{"compound": "MgV(CO3)2", "space_group": "R-3", "method": "r2SCAN+U", "absolute value of the nuclear quadrupole coupling constant of oxygen [MHz]": 7.66, "highest NQR transition frequency for O [MHz]": 2.07}
{"compound": "BaScIn2", "space_group": "P4/mmm", "method": "DFT-r2SCAN", "absolute value of the nuclear quadrupole coupling constant of scandium [MHz]": 13.4, "highest NQR transition frequency for Sc [MHz]": 2.86, "principal component of the electric field gradient at the indium site [×10²¹ V/m²]": -1.85, "asymmetry parameter of the electric field gradient at In": 0.00, "absolute value of the nuclear quadrupole coupling constant of indium [MHz]": 34.6, "highest NQR transition frequency for In [MHz]": 5.76}
{"compound": "SrBiO2(NO3)", "space_group": "Cm", "method": "DFT-r2SCAN", "absolute value of the nuclear quadrupole coupling constant of bismuth [MHz]": 417, "highest NQR transition frequency for Bi [MHz]": 68.8}
{"compound": "PtCrTaO6", "space_group": "P42nm", "method": "r2SCAN+U", "absolute value of the nuclear quadrupole coupling constant of tantalum [MHz]": 1053, "highest NQR transition frequency for Ta [MHz]": 213}
{"compound": "Ho2O2S", "space_group": "P-3m1", "method": "DFT-r2SCAN", "absolute value of the nuclear quadrupole coupling constant of sulfur [MHz]": 2.88, "highest NQR transition frequency for S [MHz]": 1.44}
{"compound": "SrLaMg10", "space_group": "Pmmm", "method": "DFT-r2SCAN", "absolute value of the nuclear quadrupole coupling constant of lanthanum [MHz]": 6.17, "highest NQR transition frequency for La [MHz]": 1.32}
{"compound": "Rb2ThF6", "space_group": "P-62m", "method": "DFT-r2SCAN", "absolute value of the nuclear quadrupole coupling constant of thorium [MHz]": 514, "highest NQR transition frequency for Th [MHz]": 154}
{"compound": "wurtzite MgO", "method": "DFT-r2SCAN", "absolute value of the nuclear quadrupole coupling constant of oxygen [MHz]": 0.121, "highest NQR transition frequency for O [MHz]": 0.036}
{"compound": "BaCuBr3", "space_group": "P21/c", "method": "r2SCAN+rVV10", "absolute value of the nuclear quadrupole coupling constant of copper [MHz]": 21.8, "highest NQR transition frequency for Cu [MHz]": 11.6}
{"compound": "CaTiIr", "space_group": "P4/nmm", "method": "DFT-r2SCAN", "absolute value of the nuclear quadrupole coupling constant of titanium [MHz]": 15.7, "highest NQR transition frequency for Ti [MHz]": 3.37}
{"compound": "Sr2Sb2O2Se3", "space_group": "C2/m", "method": "DFT-r2SCAN", "absolute value of the nuclear quadrupole coupling constant of antimony [MHz]": 293, "highest NQR transition frequency for Sb [MHz]": 87.8, "principal component of the electric field gradient at the oxygen site [×10²¹ V/m²]": 8.77, "asymmetry parameter of the electric field gradient at O": 0.03, "absolute value of the nuclear quadrupole coupling constant of oxygen [MHz]": 5.43, "highest NQR transition frequency for O [MHz]": 1.63}
{"compound": "HfMn2Pt9", "space_group": "P4/mmm", "method": "DFT-r2SCAN", "absolute value of the nuclear quadrupole coupling constant of manganese [MHz]": 0.344, "highest NQR transition frequency for Mn [MHz]": 0.103}